Simulation summary

We ran r²SCAN on Zr6CoSi2 in P-62m and found that its intensity reflection coefficient at 450 nm is 51 %, its intensity reflection coefficient at 550 nm is 54 %, its intensity reflection coefficient at 633 nm is 53 % and its intensity reflection coefficient at 650 nm is 55 %.
We ran r²SCAN on Ca2Pt4CuAs3 in P-4m2 and found that its intensity reflection coefficient at 450 nm is 46 %, its intensity reflection coefficient at 550 nm is 46 %, its intensity reflection coefficient at 633 nm is 47 % and its intensity reflection coefficient at 650 nm is 47 %.
When CaCuP2 in Cmcm is calculated with r²SCAN, the intensity reflection coefficient at 450 nm is 37 %, the intensity reflection coefficient at 550 nm is 44 %, the intensity reflection coefficient at 633 nm is 52 % and the intensity reflection coefficient at 650 nm is 54 %.
We ran r²SCAN on Pd5ZnAl6 in P2/m and found that its intensity reflection coefficient at 450 nm is 49 %, its intensity reflection coefficient at 550 nm is 48 %, its intensity reflection coefficient at 633 nm is 46 % and its intensity reflection coefficient at 650 nm is 47 %.
We ran r²SCAN on Mg4Au5Sb in P4/mmm and found that its intensity reflection coefficient at 450 nm is 77 %, its intensity reflection coefficient at 550 nm is 78 %, its intensity reflection coefficient at 633 nm is 80 % and its intensity reflection coefficient at 650 nm is 80 %.
When HfPd3In2 in Cmmm is calculated with r²SCAN, the intensity reflection coefficient at 450 nm is 43 %, the intensity reflection coefficient at 550 nm is 55 %, the intensity reflection coefficient at 633 nm is 52 % and the intensity reflection coefficient at 650 nm is 51 %.
We ran r²SCAN on Ag2Ga3 in Fdd2 and found that its intensity reflection coefficient at 450 nm is 76 %, its intensity reflection coefficient at 550 nm is 78 %, its intensity reflection coefficient at 633 nm is 77 % and its intensity reflection coefficient at 650 nm is 77 %.
When Hf3Ti3CoTe2 in P-62m is calculated with r²SCAN, the intensity reflection coefficient at 450 nm is 45 %, the intensity reflection coefficient at 550 nm is 51 %, the intensity reflection coefficient at 633 nm is 57 % and the intensity reflection coefficient at 650 nm is 58 %.
When DyNi4Au in F-43m is calculated with r²SCAN, the intensity reflection coefficient at 450 nm is 57 %, the intensity reflection coefficient at 550 nm is 65 %, the intensity reflection coefficient at 633 nm is 66 % and the intensity reflection coefficient at 650 nm is 65 %.
We ran r²SCAN on V5W4Al in P4/mmm and found that its intensity reflection coefficient at 450 nm is 53 %, its intensity reflection coefficient at 550 nm is 55 %, its intensity reflection coefficient at 633 nm is 58 % and its intensity reflection coefficient at 650 nm is 59 %.
When WNi2Ir in Pmmn is calculated with r²SCAN, the intensity reflection coefficient at 450 nm is 63 %, the intensity reflection coefficient at 550 nm is 62 %, the intensity reflection coefficient at 633 nm is 61 % and the intensity reflection coefficient at 650 nm is 61 %.
When MgPd2Cu2 in C2/m is calculated with r²SCAN, the intensity reflection coefficient at 450 nm is 53 %, the intensity reflection coefficient at 550 nm is 58 %, the intensity reflection coefficient at 633 nm is 60 % and the intensity reflection coefficient at 650 nm is 61 %.
We ran r²SCAN on Pt4CuZnAl2 in R-3m and found that its intensity reflection coefficient at 450 nm is 43 %, its intensity reflection coefficient at 550 nm is 51 %, its intensity reflection coefficient at 633 nm is 56 % and its intensity reflection coefficient at 650 nm is 59 %.
When Ti4C2P in Cmcm is calculated with r²SCAN, the intensity reflection coefficient at 450 nm is 46 %, the intensity reflection coefficient at 550 nm is 44 %, the intensity reflection coefficient at 633 nm is 44 % and the intensity reflection coefficient at 650 nm is 45 %.
We ran r²SCAN on PrPdAl in P-62m and found that its intensity reflection coefficient at 450 nm is 46 %, its intensity reflection coefficient at 550 nm is 52 %, its intensity reflection coefficient at 633 nm is 53 % and its intensity reflection coefficient at 650 nm is 54 %.
We ran r²SCAN on Pd2PtSn in F-43m and found that its intensity reflection coefficient at 450 nm is 42 %, its intensity reflection coefficient at 550 nm is 51 %, its intensity reflection coefficient at 633 nm is 61 % and its intensity reflection coefficient at 650 nm is 62 %.
We ran r²SCAN on LiIn in Fd-3m and found that its intensity reflection coefficient at 450 nm is 67 %, its intensity reflection coefficient at 550 nm is 61 %, its intensity reflection coefficient at 633 nm is 57 % and its intensity reflection coefficient at 650 nm is 56 %.
When ZrTe in P4/nmm is calculated with r2SCAN+rVV10, the intensity reflection coefficient at 450 nm is 35 %, the intensity reflection coefficient at 550 nm is 43 %, the intensity reflection coefficient at 633 nm is 41 % and the intensity reflection coefficient at 650 nm is 41 %.
When Y8Si3AsTe3 in R-3m is calculated with r2SCAN+rVV10, the intensity reflection coefficient at 450 nm is 34 %, the intensity reflection coefficient at 550 nm is 34 %, the intensity reflection coefficient at 633 nm is 40 % and the intensity reflection coefficient at 650 nm is 40 %.
When Mg4Cu2Ga5 in P2/m is calculated with r²SCAN, the intensity reflection coefficient at 450 nm is 77 %, the intensity reflection coefficient at 550 nm is 81 %, the intensity reflection coefficient at 633 nm is 79 % and the intensity reflection coefficient at 650 nm is 79 %.
When Sr2CaPd9 in R-3m is calculated with r²SCAN, the intensity reflection coefficient at 450 nm is 51 %, the intensity reflection coefficient at 550 nm is 57 %, the intensity reflection coefficient at 633 nm is 58 % and the intensity reflection coefficient at 650 nm is 58 %.
When Cu6InO8Cl in Fm-3m is calculated with r²SCAN, the intensity reflection coefficient at 450 nm is 28 %, the intensity reflection coefficient at 550 nm is 29 %, the intensity reflection coefficient at 633 nm is 27 % and the intensity reflection coefficient at 650 nm is 27 %.
When SrY3Zn4 in P4/mmm is calculated with r²SCAN, the intensity reflection coefficient at 450 nm is 50 %, the intensity reflection coefficient at 550 nm is 51 %, the intensity reflection coefficient at 633 nm is 51 % and the intensity reflection coefficient at 650 nm is 51 %.
We ran r²SCAN on Nb3W13 in Amm2 and found that its intensity reflection coefficient at 450 nm is 53 %, its intensity reflection coefficient at 550 nm is 55 %, its intensity reflection coefficient at 633 nm is 59 % and its intensity reflection coefficient at 650 nm is 59 %.
When Ca3Rh2Ga9 in Immm is calculated with r²SCAN, the intensity reflection coefficient at 450 nm is 52 %, the intensity reflection coefficient at 550 nm is 56 %, the intensity reflection coefficient at 633 nm is 57 % and the intensity reflection coefficient at 650 nm is 57 %.
When CaLaMg2In2 in P-3m1 is calculated with r²SCAN, the intensity reflection coefficient at 450 nm is 50 %, the intensity reflection coefficient at 550 nm is 55 %, the intensity reflection coefficient at 633 nm is 49 % and the intensity reflection coefficient at 650 nm is 49 %.
When Ni3AgZn4 in R-3m is calculated with r²SCAN, the intensity reflection coefficient at 450 nm is 35 %, the intensity reflection coefficient at 550 nm is 48 %, the intensity reflection coefficient at 633 nm is 59 % and the intensity reflection coefficient at 650 nm is 61 %.
When shandite-type Ni3Tl2S2 is calculated with r²SCAN, the intensity reflection coefficient at 450 nm is 43 %, the intensity reflection coefficient at 550 nm is 42 %, the intensity reflection coefficient at 633 nm is 46 % and the intensity reflection coefficient at 650 nm is 46 %.
When Ca3Zn8In3 in Immm is calculated with r²SCAN, the intensity reflection coefficient at 450 nm is 69 %, the intensity reflection coefficient at 550 nm is 72 %, the intensity reflection coefficient at 633 nm is 71 % and the intensity reflection coefficient at 650 nm is 71 %.
When Sc6Ni2Ga in Immm is calculated with r²SCAN, the intensity reflection coefficient at 450 nm is 48 %, the intensity reflection coefficient at 550 nm is 54 %, the intensity reflection coefficient at 633 nm is 55 % and the intensity reflection coefficient at 650 nm is 56 %.
We ran r²SCAN on Mg2Ir2P in P4/mbm and found that its intensity reflection coefficient at 450 nm is 44 %, its intensity reflection coefficient at 550 nm is 46 %, its intensity reflection coefficient at 633 nm is 46 % and its intensity reflection coefficient at 650 nm is 46 %.
When Sr3Ge5 in Cmcm is calculated with r²SCAN, the intensity reflection coefficient at 450 nm is 48 %, the intensity reflection coefficient at 550 nm is 44 %, the intensity reflection coefficient at 633 nm is 40 % and the intensity reflection coefficient at 650 nm is 40 %.